{"formula": "clean (100) surface of silicon with p(2×2) ordering of buckled dimers", "case": "Br atom (in Br3Ti; bonded to Ti) of reacted TiBr4 (split into Br3Ti (on Si) and Br (on Si)), adsorption density 0.85 nm⁻²", "xc": "r2SCAN ΔSCF on r2SCAN+rVV10 geometries", "remark": "not checked against measurements; other products may be lower", "Br 3d5/2 binding-energy shift excluding final-state relaxation, relative to Br bound to Ti in gaseous TiBr4 [eV]": -0.23}